Al2GaP3 in R3, No. 146 by r²SCAN -> a-axis length 6.683 Å, length of lattice vector c 19.05 Å, mass density 2.928 g/cm3, average nearest-neighbor distance 2.366 Å
PbSnTe2 in R-3m by r²SCAN -> a-axis length 4.561 Å, length of lattice vector c 44.77 Å, mass density 7.180 g/cm3, average nearest-neighbor distance 3.217 Å
SrLaPt2Zn2 in P-3m1, No. 164 by PBEsol -> a-axis length 4.400 Å, length of lattice vector c 7.970 Å, mass density 9.287 g/cm3, average nearest-neighbor distance 2.759 Å
BSi2As in I-42d, No. 122, +1.5% biaxial strain parallel to (001) by HSE06 -> a-axis length 5.152 Å, length of lattice vector c 9.932 Å, mass density 3.575 g/cm3, average nearest-neighbor distance 2.127 Å, distance from arsenic to the closest atom in its first coordination shell 2.404 Å, longest As bond length in the first coordination shell 2.404 Å